{"formula": "Y2Sc2BBr5", "sg": "C2/m", "case": "Cl-for-Br substitution (next to 3 Sc and 1 Y), substitution level 1/15", "xc": "r²SCAN", "a-axis length [Å]": 17.24, "b [Å]": 3.803, "c-axis length [Å]": 8.129, "average bond length at the dopant site (4 nearest neighbors) [Å]": 2.831, "relative change in mean atomic volume [%]": -0.658}